Calculated properties

With HSE06 on r2SCAN+rVV10 geometries, we obtain for tetragonal ZrO2:Ge,Ti (P42/nmc, 3.12% Ge and 3.12% Ti relative to all cations) (0 GPa, Zr30GeTiO64 quasirandom supercell, single configuration) (remark: not checked against measurements) a calculated Eg (counting any defect levels) of 5.07 eV.

Calculations on the splitting of SiClCH3* into CH3* and SiCl* on the (010) face of NiSi terminated by nickel and silicon (b the shortest axis, c the longest) with harmonic transition-state theory on r2SCAN+rVV10//rev-vdW-DF2 (remark: the same calculation in rev-vdW-DF2 missed its lab check on barriers) yield a lg(k_fwd/s⁻¹) at 200 °C of 4.8, a lg(k_fwd/s⁻¹) at 300 °C of 6.2, a lg(k_fwd/s⁻¹) at 400 °C of 7.1 and a log10(k_rev/s⁻¹) at 300 °C, per site at unit coverages of 3.9.

With r2SCAN+rVV10, we obtain for polar orthorhombic (Pca21) HfO2 with N on 3.12% of the anion sites and compensating vacancies on 1.56% of the O sites ((111) film strained +2% biaxially, Hf32O61N2 model cell, polarization reversed uniformly by way of the tetragonal structure) (remark: the tetragonal structure is distorted) a cell volume per cation at the saddle point of 33.92 Å^3 and a calculated Eg (at the transition state) of 4.10 eV.

With RPBE ΔSCF on r2SCAN+rVV10 geometries, we obtain for a C atom (in a molecule with no bond to the surface; bonded to 3 H and C; one of 3 alike) of intact adsorbed AlEt3 on Ru(0001) surface with a monolayer of hydrogen adsorbed at fcc hollow sites (surface coverage 0.99 nm⁻²) (remark: not checked against measurements) a core-level C 1s binding-energy shift (relative to C bonded to 3 H and C in gaseous AlEt3, after adding the adsorbate-free surface's work function) of -1.63 eV.

Calculations on Ce-site Mn in ceria (CeO2) with r2SCAN with HSE06 band edges (remark: less sure for a partly filled d or f shell; r2SCAN misplaces the host's 4f levels; the host's gap may be too narrow; this method missed its lab check) yield a transition level ε(+1/-1) measured from the VBM of 1.52 eV and a transition level ε(+1/-1) measured down from the CBM of 2.10 eV.

Calculations on an adsorbed hydrogen atom on an iridium (111) surface already carrying 2.5 cyclopentadienyl ligands per square nanometer (slab area 1.61 × 10⁻¹⁴ cm² per cell) with r2SCAN+rVV10//rev-vdW-DF2 (remark: the same calculation in rev-vdW-DF2 missed its lab check on clean surfaces) yield a reaction energy of formation from gaseous H2 of -0.59 eV.

Calculations on a near-interface V_Si in the HfO2/SiO2/Si(110) gate stack (Si region, 2.8 Å from its upper (110) boundary with SiO2 (interface no. 1), 4 Si in the site's first coordination shell) with hybrid DFT (HSE06) (remark: one site in one model; a metastable level; includes a wider rearrangement of the stack; not converged with the cell's size; this method missed its lab check) yield a defect level (+2/+1) above EV of silicon of 0.05 eV, a (+2/+1) charge transition level below the CBM of Si of 1.07 eV, a (+2/+1) charge transition level above the VBM of amorphous SiO2 of 3.60 eV, an EC − Et (+2/+1, a-SiO2) of 3.87 eV, a (+2/+1) charge transition level above the VBM of amorphous HfO2 of 2.91 eV and an EC − Et (+2/+1, a-HfO2) of 2.64 eV.

Calculations on the reaction (O)2SiHCl* + H2O → (O)2SiH(OH)* + HCl (co-reactant's ligand exchange; following O-H* + SiHCl3 → O-SiHCl2* + HCl and then O-H* + O-SiHCl2* → (O)2SiHCl* + HCl; the grafted Si is bonded to two O of the surface) on SiO2 (amorphous, OH coverage 4.1 nm⁻²) (simulation box cross-sectional area: 1.45 nm2) with transition-state theory on r2SCAN+rVV10 (remark: this method missed its lab check on barriers; one patch of a glass that a learned potential made; the saddle may be that of another motion) yield a log10 of the first-order rate constant in s⁻¹ for barrier crossing from the adsorbed state at 300 °C of 3.3 and a log10 of the first-order rate constant in s⁻¹ for barrier crossing from the adsorbed state at 400 °C of 4.3.

With optB88-vdW//rev-vdW-DF2, we obtain for the reaction SiCl* → Cl* + Si* on Si-terminated NbSi2(10-12) precovered with 3.9 N per nm² (slab area 1.53 × 10⁻¹⁴ cm² per cell) (remark: the same calculation in rev-vdW-DF2 missed its lab check on clean surfaces' barriers; the surface itself rearranges; the layer rearranges into a lower form than its reference; the layer has a lower arrangement that the search missed; the search may have missed a lower arrangement of the layer) a reverse activation barrier from the separately adsorbed products of 0.40 eV.

Calculations on the Li interstitial neighboring O-site N in monoclinic HfO2 in P2_1/c, No. 14 (charge -1, spin 1/2, on the O site with 4 Hf at a mean 2.20 Å, about C1 symmetry, nucleus: Hf with 7 O at 2.05 to 2.24 Å, 3.41 Å from the atom with the most spin) with hybrid DFT (HSE06) (remark: this charge is never the stable one) yield an integrated spin magnetization in the atom's Voronoi volume of 0.024 electrons, a site-projected net spin of s character (PAW sphere) of 0.001 electrons and an integrated d spin density inside the atomic PAW sphere of 0.023 electrons.

Calculations on the splitting of surface-bound Si2H6 into adsorbed SiH3SiH2 and one hydrogen adatom on the silicon-terminated (110) face of Mo3Si precovered with 17.7 fluorine atoms per square nanometer (slab area 1.35 × 10⁻¹⁴ cm² per cell) with rev-vdW-DF2 (remark: this method missed its lab check on clean surfaces' barriers; the surface itself rearranges; the layer rearranges into a higher form than its reference, and a lower one may exist; an adsorbed state may be short-lived) yield a reverse activation barrier from the separately adsorbed products of 0.89 eV.

Calculations on cleavage through a sheet of Ru on Mo sites in the (100) plane of Mo in Im-3m (2.52 Ru per nm² or 1 per 4 primitive cells of the plane, neutral cell, cut between atomic planes 1.58 Å apart) with r2SCAN+rVV10 on r2SCAN geometries (remark: the same calculation in r2SCAN missed its lab check; r2SCAN probably overstates the clean faces' magnetism) yield a change in relaxed ideal work of fracture per Ru atom (energy at the new surface minus that in the bulk, negative if embrittling) of -1.20 eV and a relative change in relaxed W_sep vs. the pure crystal of -6.5 %.

With PBEsol on HSE06 geometries, we obtain for Al-site Ga neighboring O-site Cl in alpha-Al2O3 (charge 0, spin 1/2, about C1 symmetry, nucleus: Ga with 3 O at 1.90 to 2.03 Å and 1 Cl at 2.43 Å, part of the defect and with the most spin) (remark: this charge is never the stable one) a ⁶⁹Ga nuclear quadrupole coupling eQV_zz/h of 39.7 MHz and an integrated spin magnetization in the atom's Voronoi volume of 0.407 electrons.

Calculations on a Zn atom (neighbours O at 1.90, 1.95 and 2.09 Å; nearest metal Zn at 2.82 Å; 1.38 Å from the defect) at an O vacancy with one H 3.6 Å away (charge 0; as H on metal; the missing O was bonded to 1 Ga and 3 Zn; the metals nearest to the vacant site are Zn at 1.4 Å, Ga at 1.8 Å, Ga at 3.2 Å, Zn at 3.4 Å and Ga at 3.6 Å) in amorphous In-Ga-Zn-O (In:Ga:Zn = 1:3:2) with HSE06 on r2SCAN geometries (remark: a learned potential made the glass; this form is never the stable one in HSE06) yield a spin-up minus spin-down s-electron count in the atomic PAW sphere of 0.034 electrons, a np↑ − np↓ within the atomic PAW sphere of 0.036 electrons and an on-site d spin population (PAW sphere) of 0.007 electrons.

Calculations on a Σ9 (221)[1-10] symmetric tilt grain boundary in face-centred cubic Cu with S replacing Cu at the boundary (1 S atom per 0.39 nm² of GB, loaded normal to the GB at 0 K, lateral dimensions fixed, 80-site bicrystal, minimum width 5.1 Å, GB spacing 12 Å, strain relative to the clean bicrystal length, tension positive) with RPBE (remark: not fully relaxed; a rearranged structure's, as it has already given way in part) yield a σn at ε = 11.25% of 6.2 GPa, a σn at ε = 17.25% of 6.7 GPa, a σn at ε = 21% of 6.8 GPa and a σn at ε = 24% of 5.3 GPa.

With r2SCAN-D4/SMD//B3LYP-D4 with no outer waters, we obtain for the anation of aqueous [Ru(H2O)6]²⁺ by I⁻ yielding [RuI(H2O)5]⁺ + H2O (remark: the same calculation in ωB97M-V/SMD missed its lab check; the method's mean absolute error on like measurements is 10.1 log units) a base-10 logarithm of the binding constant K at 25 °C of 7.9.

With r2SCAN+rVV10, we obtain for an O atom (in C3HCoNO4; bonded to N, and to Si of the surface) of reacted Co(CO)3(NO) (turned into C3HCoNO4 (with H from the slab, on Si)) on Si(100)-(2×1), with one OH and one H on each dimer, and every OH on the same side of the row (coverage 0.85 per nm²) (remark: the surface is metastable, as it has a lower form; other products may be lower) a bonded O–N distance of 1.43 Å, an adsorbate–substrate bond distance d(O–Si) of 1.70 Å and a perpendicular height above the outermost heavy atom of the adsorbate-free substrate of -0.3 Å.

Calculations on Ti–O bond cleavage in TiF3-OTi(OH)3 (a cluster model of TiO2) by HF2⁻ in aqueous solution (3 added explicit waters, c(etchant) = 1 mol/L, via initial addition of the new group to the metal) with ωB97M-V/SMD//B3LYP-D4 (remark: this method missed its lab check; the metal has fewer neighbors than in many solids, so may react far more easily than its film; the metal may hold too few waters; ωB97M-V's barriers on metals are below measured ones; forms with a further bridge, which can be much lower, were left out) yield a contribution of the gas-phase electronic energy to Δ‡G at T = 25 °C of -79.2 kJ mol⁻¹, a ΔΔG‡_solv (continuum model, 25 °C) of 156.8 kJ mol⁻¹, a zero-point energy contribution to the Gibbs free energy of activation at 25 °C of -6.4 kJ mol⁻¹, a thermal enthalpy term in the activation free energy at 25 °C of -1.6 kJ mol⁻¹ and a ΔG‡ − ΔH‡ at 25 °C (entropic term, −TΔS‡) of 0.7 kJ mol⁻¹.

With LAK on r2SCAN geometries, we obtain for an O atom (bonded to 3 In and 1 Ga; 2.88 Å from the defect) at an O vacancy holding one H (charge +1; as H on metal; the missing O was bonded to 1 In, 1 Ga and 1 Zn; nearest metals Ga at 1.8 Å, In at 2.1 Å, Zn at 2.3 Å, Ga at 3.1 Å and In at 3.7 Å) in amorphous In-Ga-Zn-O (In:Ga:Zn = 3:2:1) (remark: such values missed their lab check; a learned potential made the glass; the sign means little, as η is near 1) a nuclear quadrupole coupling constant C_Q of ¹⁷O of -1.52 MHz.

With RPBE//rev-vdW-DF2, we obtain for the reaction Rh(hfac)(CO)2(g) + 10 H2O(g) → Rh(s) + 7 CO2(g) + 15/2 H2(g) + 6 HF(g) (hfac: hexafluoroacetylacetonate) (remark: this method missed its lab check, putting depositions too far uphill) an electronic reaction energy ΔEr of -1.40 eV, a Gibbs reaction energy at 200 °C, all gases at 1 bar each of -8.50 eV, a Gibbs reaction energy at 300 °C, all gases at 1 bar each of -9.65 eV and a Gibbs reaction energy at 400 °C, all gases at 1 bar each of -10.82 eV.

With r2SCAN+rVV10 on r2SCAN geometries, we obtain for an extra Rh atom in borosilicate glass with four B to 15 Si (charge 0, mean over cells' lowest sites) (remark: not checked against measurements; the glass is a bond-switching model) a solution energy relative to bulk Rh of 3.94 eV and a solution energy relative to a free Rh atom of -1.85 eV.

With DFT (PBEsol), we obtain for the band of the O-H stretch of hydrogen-bonded OH bonded to two Zr (the higher in wavenumber of 2 such; one mode per cell) at the reacting site after the step O-H* + MoO2Cl2 → O-MoO2Cl* + HCl on hydroxyl-covered monoclinic ZrO2(001) with 7.5 bridged OH groups per nm² (computational cell 1.1 nm² in area) (remark: not checked against measurements; the product may have lower forms; rough, from few k-points) an IR band intensity per simulation cell (sum over both field directions parallel to the surface) of 1500 km/mol.

Calculations on B20 CoSi(001) / N-terminated rock-salt TaN(111), 7 atomic planes thick / B20 CoSi(001) (stack listed bottom to top, 5:12:5 surface unit cells, maximum strain 2.7%, twist between close-packed rows of successive crystals 7° then 7°) with DFT (PBEsol) (remark: the same calculation in r2SCAN missed its lab check; an idealized interface; a layer is distorted or partly rebuilt; counted to the lower form of the bare face) yield a work of adhesion between the lower CoSi and the TaN of 1.19 J m⁻² and a Wad between TaN and the overlying CoSi of 1.33 J m⁻².

Calculations on Cr on Ge's site in rutile GeO2 in P42/mnm (charge -1, spin 3/2, about D2h symmetry, nucleus: O with 2 Ge at 1.84 to 1.86 Å and 1 Cr at 1.94 Å, 1.94 Å from the atom with the most spin, mean of 4 alike) with hybrid DFT (HSE06) yield a ¹⁷O principal hyperfine coupling constant (smallest in magnitude) of 0.47 MHz, a ¹⁷O A-tensor eigenvalue of intermediate magnitude of 3.95 MHz, a ¹⁷O HFC principal value Aii (greatest in magnitude) of 5.56 MHz and a core contribution to the ¹⁷O Fermi contact term of 0.18 MHz.